Computed values

Formula & Case & Functional & Remark & Result \\
\hline
CH2NH on Si-terminated CoSi2(111) & - & rev-vdW-DF2 & - & shortest C–Si bond length between adsorbate and surface 1.98 Å; shortest N–Si bond length between adsorbate and surface 1.83 Å; shortest N–Co bond length between adsorbate and surface 2.02 Å; length of the C–H bond in the adsorbed state 1.10 Å; length of the C–N bond in the adsorbed state 1.49 Å; length of the N–H bond in the adsorbed state 1.03 Å \\
cyclo[C(CH2CH3)(SiCl3)CHCHCHCH] adsorbed on Ni/Si-terminated NiSi(010) (axes b < a < c) & - & rev-vdW-DF2 & - & shortest C–Si bond length between adsorbate and surface 1.94 Å; shortest C–Ni bond length between adsorbate and surface 2.16 Å; longest C-C bond length in the adsorbate 1.55 Å; length of the C–Si bond in the adsorbed state 1.94 Å; length of the Si–Cl bond in the adsorbed state 2.06 Å \\
1,3-dimethylimidazol-2-ylidene adsorbed on Si0.5Ge0.5(100)-(2×1), with one H on each dimer atom & coverage 0.82 per nm², intact & r2SCAN+rVV10 & one random arrangement of the alloy; at best metastable, as a reacted form is lower in r2SCAN+rVV10; a bond of the surface opens & shortest bond from adsorbate C to surface Si 1.92 Å; largest change in d(C–N) from the free to the adsorbed molecule -0.013 Å \\
CHNH2 adsorbed on Co/Si-terminated CoSi(100) & - & rev-vdW-DF2 & - & shortest C–Si bond length between adsorbate and surface 1.88 Å; shortest C–Co bond length between adsorbate and surface 1.99 Å; shortest N–Co bond length between adsorbate and surface 2.02 Å; length of the C–H bond in the adsorbed state 1.09 Å; length of the C–N bond in the adsorbed state 1.41 Å; longest nitrogen-hydrogen bond length in the adsorbate 1.03 Å \\